Computed values

compound; space group; case; theory; remark; result
monoclinic ZrO2; P21/c; vacancy of Zr, net spin 1 μB at charge -1 and 0 μB at charge -2, in a metastable form at charge -1; DD-r2SCAN; "one charge is never the lowest (negative U); such barriers missed their lab check, and real ones can be far lower"; "classical thermal barrier for electron capture from the 1D configuration-coordinate model, starting charge state -1 1.07 eV; Marcus electron-capture barrier, q = -1 0.62 eV"
bixbyite In2O3; Ia-3; Cu on In's site, on the In site with 6 O neighbours at a mean 2.18 Å, net spin 2 μB at charge 0 and 1 μB at charge -1, in a metastable form at charge -1; HSE; such barriers missed their lab check, and real ones can be far lower; "classical thermal barrier for electron capture from the 1D configuration-coordinate model, starting charge state 0 0.00 eV; Marcus electron-capture barrier, q = 0 0.00 eV"
baddeleyite-type HfO2; -; point defect Hf_i, total magnetic moment 1 μB for q = +3 and 0 μB for q = +2; HSE; such barriers missed their lab check, and real ones can be far lower; "classical thermal barrier for electron capture from the 1D configuration-coordinate model, starting charge state +3 0.53 eV; Marcus electron-capture barrier, q = +3 0.30 eV"
alpha-quartz SiO2; P3221, #154; V_O-V_Si, total magnetic moment 1 μB for q = -1 and 0 μB for q = -2; HISS; "it has rearranged away from the named sites; the carrier changes its orbital on the way; from an extrapolated curve; such barriers missed their lab check, and real ones can be far lower"; classical barrier to hole trapping by the defect in charge state -2, from configuration-coordinate curves 1.93 eV
InGaZnO4; P2/m, #10; point defect V_Zn, ordered cations, spin moment of 0 μB in the 0 charge state and 1 μB in the -1 charge state, with the 0 state in a metastable geometry; DD-r2SCAN; "one charge is never the lowest (negative U); may be a broken-symmetry spin state; the carrier changes its orbital on the way; from an extrapolated curve; such barriers missed their lab check, and real ones can be far lower"; classical barrier to hole trapping by the defect in charge state -1, from configuration-coordinate curves 0.03 eV
β-Si3N4; -; point defect Sc_Si, total magnetic moment 1 μB for q = 0 and 0 μB for q = -1; r²SCAN; "from an extrapolated curve; such barriers missed their lab check, and real ones can be far lower"; "classical barrier to hole trapping by the defect in charge state -1, from configuration-coordinate curves 0.04 eV; hole capture barrier from Marcus theory (initial charge state -1) 0.05 eV"
β-Ga2O3; -; V_O-H_i, at the O site with 3 Ga neighbors (average distance 1.91 Å), spin moment 1 μB in the +2 charge state and 0 μB in the +1 charge state, with the +1 charge state in a metastable structure; DD-r2SCAN; "one charge is never the lowest (negative U); the pair isn't bound at some charges; the host also self-traps holes; such barriers missed their lab check, and real ones can be far lower"; "classical barrier to hole trapping by the defect in charge state +1, from configuration-coordinate curves 0.54 eV; hole capture barrier from Marcus theory (initial charge state +1) 0.51 eV"
c-Si; -; Ga_Si-V_Si, total magnetic moment 1 μB for q = 0 and 2 μB for q = -1; HISS; "the spin is unsure; such barriers missed their lab check, and real ones can be far lower"; classical thermal barrier for electron capture from the 1D configuration-coordinate model, starting charge state 0 0.13 eV
MgO; Fm-3m; P on O's site, net spin 1 μB at charge 0 and 0 μB at charge -1; DD-r2SCAN; "the carrier changes its orbital on the way; from an extrapolated curve; such barriers missed their lab check, and real ones can be far lower"; classical barrier to hole trapping by the defect in charge state -1, from configuration-coordinate curves 2.22 eV
4H-SiC; P63mc, #186; point defect Mg_Si, quasi-cubic Si site, spin moment 3 μB in charge state +1 and 2 μB in charge state 0; r²SCAN; such barriers missed their lab check, and real ones can be far lower; "classical barrier to hole trapping by the defect in charge state 0, from configuration-coordinate curves 0.04 eV; hole capture barrier from Marcus theory (initial charge state 0) 0.04 eV"
w-AlN; -; point defect V_N, total magnetic moment 0 μB for q = -1 and 1 μB for q = -2; r²SCAN; "the spin is unsure; a lower electronic state was found; the carrier changes its orbital on the way; a real capture probably passes through an excited state; from an extrapolated curve; such barriers missed their lab check, and real ones can be far lower"; classical thermal barrier for electron capture from the 1D configuration-coordinate model, starting charge state -1 0.22 eV
alpha-Al2O3; R-3c, #167; point defect Cr_Al, total magnetic moment 2 μB for q = +1 and 3 μB for q = 0; HSE; such barriers missed their lab check, and real ones can be far lower; "classical barrier to hole trapping by the defect in charge state 0, from configuration-coordinate curves 0.04 eV; hole capture barrier from Marcus theory (initial charge state 0) 0.03 eV"
zincblende GaP; F-43m, #216; point defect Ru_Ga, total magnetic moment 0 μB for q = +1 and 1 μB for q = 0; HISS; "from an extrapolated curve; such barriers missed their lab check, and real ones can be far lower"; classical thermal barrier for electron capture from the 1D configuration-coordinate model, starting charge state +1 2.01 eV
zincblende SiGe; -; point defect Pt_Si, ordered compound, not a random alloy, M_tot(q = 0) = 2 μB, M_tot(q = -1) = 1 μB; HISS; "the same atoms are lower as another defect; the spin is unsure; a lower electronic state was found; from an extrapolated curve; such barriers missed their lab check, and real ones can be far lower"; classical barrier to hole trapping by the defect in charge state -1, from configuration-coordinate curves 0.65 eV
C; Fd-3m, #227; point defect V_C, total magnetic moment 1 μB for q = +1 and 0 μB for q = 0; HISS; "the spin is unsure; may be a broken-symmetry spin state; such barriers missed their lab check, and real ones can be far lower"; "classical barrier to hole trapping by the defect in charge state 0, from configuration-coordinate curves 0.78 eV; hole capture barrier from Marcus theory (initial charge state 0) 0.79 eV"
α-GaN; -; point defect Ir_i, total magnetic moment 1 μB for q = 0 and 0 μB for q = -1; HSE; "from an extrapolated curve; such barriers missed their lab check, and real ones can be far lower"; classical barrier to hole trapping by the defect in charge state -1, from configuration-coordinate curves 2.06 eV
Si2N2O; Cmc21, #36; point defect V_Si, total magnetic moment 1 μB for q = +1 and 0 μB for q = 0; DD-r2SCAN; "from an extrapolated curve; such barriers missed their lab check, and real ones can be far lower"; classical barrier to hole trapping by the defect in charge state 0, from configuration-coordinate curves 0.33 eV